First-principles data

ωB97X-D3(BJ) gives the gas-phase insertion WO2Cl2 + SiHCl → WO2(SiHCl2)Cl a Hirshfeld charge of the tungsten atom in the product of 0.67 e and a Hirshfeld charge of the silicon atom in the product of 0.26 e.

ωB97X-D3(BJ) gives the homogeneous gas reaction WOCl4 + GeH2 → WO(GeH2Cl)Cl3 (bond insertion) a Hirshfeld charge of the tungsten atom in the product of 0.56 e and a Hirshfeld charge of the germanium atom in the product of 0.22 e.